Crystal; Symmetry; Method; Theoretical E_gap [eV]; experiment
thallium(I) oxide; R-3m; HSE06 with spin-orbit coupling; 0.8; -
sodium niobate; P-31c; r2SCANh; 5.1; NaNbO3 (Pbcm): band gap 3.4 eV (photoconductivity)
ZrSnTe3; P21/m; HSE06; 0.0; -
AgThNb2O3N3; R3; HSE06; 2.2; -
Ge(BO3)Cl; P213; HSE06; 6.6; -
Cs5As6F; P-6m2; HSE06; 1.2; -
LaSbS3; P21/m; r2SCANh; 2.5; -
LuZnHfN3; P63mc; r2SCAN+rVV10; 1.8; -